Simulation summary

r²SCAN predicts that the 11 O atoms (those within 4 Å of the defect) at an O vacancy holding one H (charge -1; as H on metal; the missing O was bonded to 3 In and 1 Zn; nearest metals In at 1.8 Å, In at 2.3 Å, Zn at 2.7 Å, In at 3.7 Å and In at 3.8 Å) in a-InZnO (In:Zn = 2:1) (remark: not checked against measurements; a learned potential made the glass; it may ionize in a larger cell; metals trap two of the electrons, and in HSE06 such forms are almost never as stable as charge +1; without the cell's charged background, about 0.2 eV higher per unit of positive charge) has a mean initial-state O 1s binding-energy shift (relative to the same atoms without the defect) of 0.00 eV.
r²SCAN predicts that the 12 O atoms (those within 4 Å of the defect) at interstitial H (charge -1; as H on metal; nearest metals Zn at 1.7 Å, Ga at 2.0 Å, Zn at 2.0 Å, Ga at 3.1 Å and Zn at 3.2 Å) in amorphous In-Ga-Zn-O (In:Ga:Zn = 2:1:2) (remark: not checked against measurements; a learned potential made the glass; usually not the lowest form at this charge; without the cell's charged background, about 0.2 eV higher per unit of positive charge) has a mean initial-state O 1s binding-energy shift (relative to the same atoms without the defect) of -0.11 eV.
r²SCAN predicts that the 10 O atoms (those within 4 Å of the defect) at an O vacancy (charge +2; the missing O was bonded to 2 Ga and 1 Zn; nearest metals Ga at 1.6 Å, Ga at 2.0 Å, Zn at 2.0 Å, Zn at 3.0 Å and Zn at 3.4 Å) in a-GaZnO (Ga:Zn = 1:1) (remark: not checked against measurements; a learned potential made the glass; includes a lasting rearrangement of the glass; without the cell's charged background, about 0.2 eV higher per unit of positive charge) has a mean initial-state O 1s binding-energy shift (relative to the same atoms without the defect) of -0.06 eV.